Simulation summary

formula; symmetry; case; functional; result
Ca2 La2 O2 S3; No. 12; -; MACE-MPA-0 (machine-learned potential); min. optical phonon freq. at Γ (imag. as negative) 75.38 cm⁻¹
Ag1 Cd3; No. 65; -; HSE06; min. optical phonon freq. at Γ (imag. as negative) 45.43 cm⁻¹
Cu4 In1 Lu1; No. 216; +3.6% biaxial strain in the (001) plane, other dimensions held; r2SCAN; min. optical phonon freq. at Γ (imag. as negative) 98.04 cm⁻¹
Ru3As2; P-3m1; on the lattice of Ru3P2; HSE06; min. optical phonon freq. at Γ (imag. as negative) 161.7 cm⁻¹
Ge4 Pb3; No. 166; -; PBEsol; min. optical phonon freq. at Γ (imag. as negative) 16.98 cm⁻¹
O2 Sc1; No. 12; +3% uniaxial strain along [100], other dimensions held; BLYP; min. optical phonon freq. at Γ (imag. as negative) 182.0 cm⁻¹
Al2TaAsO8; Cmmm; -; PBEsol; min. optical phonon freq. at Γ (imag. as negative) -68.04 cm⁻¹
Lu1 Nb1 O4; No. 50; -; Hartree-Fock; min. optical phonon freq. at Γ (imag. as negative) 59.57 cm⁻¹
RhAgCu2; Pmm2; -; PET-OMAD-S (machine-learned potential); min. optical phonon freq. at Γ (imag. as negative) 91.30 cm⁻¹
BaMg2SbBi; P3m1; -; r2SCAN; "min. optical phonon freq. at Γ (imag. as negative) 61.09 cm⁻¹; mean phonon thermal conductivity κ_ph at a temperature of 300 K 4.991 W/mK; κ_L perpendicular to c at 300 K 5.406 W/mK; κ_L along the c axis at 300 K 4.162 W/mK; isotropic average of the lattice thermal conductivity tensor at 300 K in the absence of isotopic disorder 5.053 W/mK"
Au3 Zn1; No. 221; -; PBEsol; min. optical phonon freq. at Γ (imag. as negative) 69.42 cm⁻¹
P1 S3 Tl3; No. 160; -; PET-OMat-S (machine-learned potential); min. optical phonon freq. at Γ (imag. as negative) 25.84 cm⁻¹
Ga1 Hf1 Rh1 Ru1; No. 216; -; PET-OMat-S (machine-learned potential); min. optical phonon freq. at Γ (imag. as negative) 166.1 cm⁻¹
Ni5 Ta1; No. 189; on the lattice of VNi5; PET-OMat-S (machine-learned potential); min. optical phonon freq. at Γ (imag. as negative) 149.3 cm⁻¹
MgZrRuRh; F-43m; -; HSEsol; min. optical phonon freq. at Γ (imag. as negative) 186.3 cm⁻¹
ordered Zn0.4Cd0.6S0.2Se0.8; No. 44; +0.75% biaxial strain in the (001) plane; PET-OMAD-S+D3(BJ) (machine-learned potential); min. optical phonon freq. at Γ (imag. as negative) 34.95 cm⁻¹